First-principles data

Task: estimate the LAK ΔSCF on r²SCAN geometries result for a W atom (bonded to 1 H at 1.84 Å and 10 W at 2.65 to 3.18 Å; bonded to the added H; 2.1 Å into the electrode from the electrode's outer plane) at interstitial H (3.3 Å into the electrode from the electrode's outer plane) in a stack of monoclinic HfO2(010) between W(110) electrodes with 5.6 more O per nm² (remark: atoms' shifts narrowly missed their lab check; one small model of the interface).
Answer: Fermi-level-referenced W 4f7/2 binding energy (calibrated with one measured line) 31.38 eV and W 4f binding energy shift with respect to the average peak position within the electrode without the defect 0.22 eV

Task: estimate the PBEsol ΔSCF on r²SCAN+rVV10 geometries result for a surface W atom (bonded to 10 W, and to C of the adsorbate; level with the adsorbate-free surface's top heavy atom) beside intact adsorbed CF3COOH on bare W(110) surface (adsorbed at an areal density of 0.88/nm²) (remark: its lab check passed, but had no case like this).
Answer: W 4f7/2 BE (vs. E$_F$, one-point calibration to experiment) 31.09 eV and W 4f7/2 BE shift from the substrate signal -0.30 eV